| crystal | symmetry | case | theory | remark | log₁₀(N<sub>vac</sub>/N<sub>host</sub>) for a trapped He fraction of 0.5 at T = 100 °C | log₁₀(N<sub>vac</sub>/N<sub>host</sub>) for a trapped He fraction of 0.5 at T = 400 °C | log₁₀(N<sub>vac</sub>/N<sub>host</sub>) for a trapped He fraction of 0.5 at T = 800 °C |
|---|---|---|---|---|---|---|---|
| pentatitanium trisilicide | P6<sub>3</sub>/mcm, No. 193 | He bound to the Si vacancy | PBEsol on rescaled r²SCAN geometries | not checked against measurements | -13.1 | -7.7 | -5.2 |